DFT results

compound & space group & system & functional & index of refraction at λ = 589 nm (HSE06, if hν is below the direct bandgap) & Δn at 589 nm (HSE06 bands, for hν < direct E$_g$) \\
\hline
Zr(HPO$_3$)$_2$ & P$\bar{3}$m1, #164 & wavelength: 589 & HSE06 with independent particles, at 589 nm & 1.68 & 0.066 \\